Simulation summary

| Compound | Space group | Theory | Result |
|---|---|---|---|
| PtCoSe₄ | C2/m | r2SCAN+rVV10 | plasma frequency 3.48 eV; rms Fermi velocity 6.25 ×10⁵ m/s; resistivity times mean free path 26.7 ×10⁻¹⁶ Ω m²; lowest plasma frequency 2.66 eV; highest plasma frequency 4.02 eV; resistivity times mean free path along best axis 19.9 ×10⁻¹⁶ Ω m² |
| CoCrP | P6̄2m | r²SCAN | quadrupole coupling size (Co) 23.5 MHz; highest NQR line (Co) 5.00 MHz |